Simulation summary

ordered InSe0.5S0.5 (P21/m, monoclinic), 2D slab, 2 ML by HSE06@PBE → valence band maximum below the vacuum level 6.0 eV
Cd4SSeTe2 (R3m), (11-20) surface, 8.8 Å film by GGA-PBEsol → valence band maximum below the vacuum level 5.5 eV
rubidium(I) oxide (Rb2O) (R-3m, rhombohedral), (10-11) face, 14.6 Å thick film by GGA-PBE → valence band maximum below the vacuum level 1.8 eV
(11-20)-oriented PbMgSeTe surface (R3m, rhombohedral), 6.4 Å thick film by GGA-PBE → valence band maximum below the vacuum level 4.7 eV
(010)-oriented ordered Cd0.5Zn0.5Se surface (Pmc21, orthorhombic), 7.2 Å thick film by PBEsol+U → valence band maximum below the vacuum level 5.8 eV
lanthanum lutetium oxide (LaLuO3), (11-20) surface slab, about 8 Å thick, orientation given in the ordered crystal's axes, with aluminum in place of the outermost lanthanum by SCAN → valence band maximum below the vacuum level 7.1 eV
(010)-oriented SnSi5 surface (Imm2, orthorhombic), 5.9 Å slab, dangling bonds saturated with H by LAK → valence band maximum below the vacuum level 4.6 eV
trigermanium tetranitride (Ge3N4), (0001) surface slab, ca. 8 Å thick, outermost nitrogen exchanged for arsenic by RPBE → valence band maximum below the vacuum level 5.2 eV
(110)-oriented chalcopyrite-type NaPN2 surface, 8.8 Å thick film by GGA-PBEsol → valence band maximum below the vacuum level 5.2 eV
SnO (Pmn21), sheet, 1 layer by LDA → valence band maximum below the vacuum level 5.7 eV [experimental value: SnO (P4/nmm): ionisation energy = 4.65 eV (film, p-type, measured in air, photoelectron spectroscopy in air)]
YNbO4 (P2/c), (001) surface, 10.5 Å film by r²SCAN → valence band maximum below the vacuum level 7.5 eV
zinc telluride (ZnTe), (10-10) surface slab, ca. 11 Å thick, outermost tellurium exchanged for selenium by HSE06@PBE → valence band maximum below the vacuum level 6.0 eV
1T-Sc2CCl2, 2D slab, 2 ML by r2SCAN+rVV10 → valence band maximum below the vacuum level 6.2 eV
ZnSnS2 (R3m), sheet, 3 layers by LDA (remark: doubtful) → valence band maximum below the vacuum level 5.5 eV
Bi3Sb3Se3TeS5, 2D slab by LDA (remark: doubtful) → valence band maximum below the vacuum level 5.8 eV
MoSeTe, 2D slab by WC (remark: doubtful) → valence band maximum below the vacuum level 5.2 eV